Computed values

According to HSE06 at r2SCAN's lattice, Ge on Si's site next to interstitial H in beta-Si3N4 (P63/m) (charge -1, Cs symmetry) has a bond length H-N (at the defect) of 1.010 Å and a distance H···N (to the nearest acceptor that the defect's H faces) of 2.279 Å.
According to r2SCAN+rVV10, O-deficient, La-doped monoclinic Hf0.5Zr0.5O2 (P21/c), 6.25% of cation sites holding La and 1.56% of O sites empty for charge neutrality (-3% biaxial strain relative to the polar phase's (001) plane, lowest-energy orientation for this phase, one Hf15Zr15La2O63 SQS cell) has an effective coordination number of La of 5.8, a mean bond length of La of 2.339 Å, an effective coordination number of Hf of 6.5, a mean bond length of Hf of 2.103 Å, an effective coordination number of Zr of 6.5 and a mean bond length of Zr of 2.114 Å.
At the PBE0-D3(BJ) level, the gas-phase reaction Zr(NHtBu)(OMe)3 → Zr(OMe)3 + NHtBu (remark: not checked against measurements) shows a bond dissociation enthalpy at 298 K of 373.4 kJ/mol and a reaction entropy at 298 K and 1 bar of 198 J/(mol K).
According to HSE06 ΔSCF on r2SCAN geometries, an O atom (neighbours Ga at 1.86 Å (which has 4 O), Ga at 1.86 Å (4 O), Ga at 1.88 Å (4 O)) in a-InGaZnO4 at a low density of 5.24 g/cm³ (no defects, quench #7) (remark: not checked against measurements; a learned potential made the glass) has a core-level O 1s binding-energy shift (relative to its element's mean in the defect-free film) of 0.84 eV.
At the r2SCAN-D4/SMD//B3LYP-D4 with 12 explicit outer waters level, the deprotonation of [Ru(H2PO4)(H2O)5]²⁺ in water to give [Ru(HPO4)(H2O)5]⁺ and H⁺ (ligand, in any protonation state: phosphate) (remark: the same calculation in ωB97M-V/SMD missed its lab check; the method's mean absolute error on like measurements is 2.6 log units) shows a pKa at 25 °C of -1.8.
At the rev-vdW-DF2 level, SiH3Cl adsorbed on Si-terminated C54-TiSi2(111) precovered with 8.8 Si per nm² (1.36 nm² cell) shows a net Bader charge on the adsorbate of -0.04 e, a work function change on adsorption of -0.15 eV and a highest harmonic wavenumber of the adsorbate of 2193 cm-1.
According to RPBE on rescaled r2SCAN geometries, F trapped at a vacancy of Al in tetragonal NbAl3 (#139) (lowest-energy Al site, F coordinated by 1 Al and 2 Nb) (remark: not checked against measurements) has a binding energy of interstitial F to the vacancy (positive if they attract, without zero-point energy) of 1.46 eV and a binding energy of interstitial F to the vacancy (positive if they attract, with zero-point energy from r2SCAN) of 1.47 eV.
At the r2SCAN+rVV10 level, the reaction BH3(g) + Cl* → BH2* + HCl(g) (exchange with a surface group; the two bonds swap partners) at a surface Si atom on Cl-covered Si(110) (1.25 nm² cell) (remark: includes the strain of a crowded layer) shows a length of the new B-Si bond in the product of 2.04 Å.
According to ωB97M-V/SMD//B3LYP-D4, the aqueous cleavage of the Si-N bond of Si(NH2)-NH at a corner of the cage Si4(NH)6, whose other corners bear H (a cluster model of silicon nitride) by water (associative reaction in pure water with 3 more waters included explicitly) (remark: this method missed its lab check; the change with temperature is unreliable; ωB97M-V's Si-N barriers are far below those from measured etch rates) has a Gibbs energy barrier at 80 °C (largest rise from the reactants or any minimum reached first) of 87.3 kJ/mol, a log10 of the Eyring rate per bond in s⁻¹ (80 °C, in pure water) of 0.0, a Gibbs energy barrier at 160 °C (largest rise from the reactants or any minimum reached first) of 100.9 kJ/mol and a log10 of the Eyring rate per bond in s⁻¹ (160 °C, in pure water) of 0.8.
At the r2SCAN level, an O atom (neighbours Ga at 1.81 Å (which has 4 O), Ga at 1.87 Å (6 O), Ga at 1.93 Å (5 O)) in amorphous indium gallium oxide with an atomic In:Ga ratio of 1:2 (no defects, quench #2) (remark: not checked against measurements; a learned potential made the glass) shows an initial-state O 1s binding-energy shift (relative to its element's mean in the defect-free film) of -0.02 eV.
At the HISS level, a Ge dangling bond back-bonded to three Ge atoms near the GeO2/Ge(001) interface (1.5 Å into the Ge from interface 2, total charge 0, reaction: Ge• + HF → Ge-F + H) (remark: one path at one site in one model; the released atom ends up bonded, not free; the reactants have a lower arrangement; not checked against measurements) shows an energy of the initial state relative to the neutral dangling bond alone and HF in the gas of 0.08 eV.
At the PBEsol on r2SCAN+rVV10 geometries level, a free-standing (111) film of 3 cation layers cut from polar orthorhombic (Pca21) ZrO2 (polar axis c, with 4 × (O replaced by 2 F) on each face per 46 Å² cell) (remark: not checked against measurements) shows an energy of the crystal that it was cut from relative to the bulk monoclinic (P21/c) phase of 52.3 meV per cation.